Computed values

HSE06 hybrid DFT predicts that the neutral point defect $\mathrm{V_{As}}$ (site 1 of 3) in trigonal Ga$_{5}$AlP$_{3}$As$_{3}$ (P3m1) (calculated in a cell of 36 atoms) (remark: doubtful) has a computed widest gap near the Fermi level of 0.749 eV and a net spin moment of the cell of 1 μB.

HSE06 hybrid DFT predicts that CdSnSCl₂ (No. 63) has a computed widest gap near the Fermi level of 3.312 eV and a computed gap between filled and empty levels of 3.312 eV. When CdSnSCl2 (orthorhombic) is measured, the band gap is 2.87 eV.

DD-r²SCANH predicts that monoclinic Ba$_{2}$HfTe$_{4}$ (P2$_{1}$/m) has a computed widest gap near the Fermi level of 2.745 eV and a computed gap between filled and empty levels of 2.745 eV.

HSE12s predicts that the point defect $\mathrm{Rb_{Cs}}$ in orthorhombic CsCeCdSe$_{3}$ (Cmcm) (substitution level 1/6) (remark: doubtful) has a computed widest gap near the Fermi level of 3.091 eV and a computed gap between filled and empty levels of 3.091 eV. Experimentally, undoped CsCeCdSe3 (orthorhombic, Cmcm) has a band gap of 2.4 eV.

HSE06 hybrid DFT gives Au substituting for Ag in AgCd2GaS4 (Pmn21) (1 in 4) a computed widest gap near the Fermi level of 2.263 eV and a computed gap between filled and empty levels of 2.263 eV. Experimentally, undoped AgCd2GaS4 (orthorhombic, Pmn21) has an optical gap of 2.15 eV (300 K).

HSE06 hybrid DFT predicts that the point defect $\mathrm{Ir_{W}}$ in tetragonal WO$_{3}$ (P4/nmm) (substitution level 1/8) (remark: doubtful) has a computed widest gap near the Fermi level of 0.702 eV. Measurements on undoped WO3 (P21/c) find a band gap of 2.8 eV (approximate).

HSE06 hybrid DFT gives the point defect $\mathrm{As_{Bi}}$ in tetragonal scheelite BiVO$_{4}$ (substitution level 1/4) a computed widest gap near the Fermi level of 3.577 eV and a computed gap between filled and empty levels of 3.577 eV.

r2SCAN meta-GGA predicts that tetragonal GeSe$_{2}$ (I$\bar{4}$2d) has a computed widest gap near the Fermi level of 1.990 eV and a computed gap between filled and empty levels of 1.990 eV. As measured, GeSe2 (amorphous) has an optical gap of 2.24 eV (298 K, approximate).

HSE12 gives B substituting for C in K2PtC6N6 (P-31m) (1 in 18) a computed widest gap near the Fermi level of 3.743 eV, a computed gap between filled and empty levels of 3.280 eV, a net spin moment of the cell of 1 μB and a largest spin moment on one atom of 0.394 μB.

DFT (PBEsol) predicts that the neutral point defect $\mathrm{Te_{Se}}$ (site 2 of 5) in monoclinic Cd$_{8}$Se$_{7}$Te (Pm) (calculated in a cell of 32 atoms) has a computed widest gap near the Fermi level of 0.550 eV and a computed gap between filled and empty levels of 0.550 eV.

DD-r²SCANH gives Te substituting for Br (site 2 of 2) in Cs4HClBr2 (P2/m) (1 in 8) (remark: doubtful) a computed widest gap near the Fermi level of 3.101 eV.

MN15 gives orthorhombic I (Cmcm) a computed widest gap near the Fermi level of 3.678 eV and a computed gap between filled and empty levels of 3.678 eV. When I2 (orthorhombic) is measured, the band gap is 1.3 eV (approximate value).

r2SCAN meta-GGA predicts that the point defect $\mathrm{Sb_{Te}}$ (site 4 of 4) in monoclinic MgCd$_{4}$SeTe$_{4}$ (Cm) (25% Sb-doped) has a computed widest gap near the Fermi level of 0.549 eV and a computed gap between filled and empty levels of 0.000 eV.

r2SCAN meta-GGA predicts that a neutral Zr vacancy in BaZrWN4 (P21/m) (28-atom cell) (remark: doubtful) has a computed widest gap near the Fermi level of 0.808 eV.

DFT (PBEsol) predicts that Cd substituting for Na in NaMgSb (P4/nmm) (6.25% Cd) (remark: doubtful: the moment doesn't fit the electron count, so bands are partly filled on this k-mesh) has a computed widest gap near the Fermi level of 0.302 eV and a computed gap between filled and empty levels of 0.000 eV.

HSE06 hybrid DFT gives a neutral Cu vacancy in CuAsO4 (C2/c) (36-atom cell) a computed widest gap near the Fermi level of 1.116 eV, a computed gap between filled and empty levels of 0.900 eV, a net spin moment of the cell of 3 μB and a largest spin moment on one atom of 0.672 μB.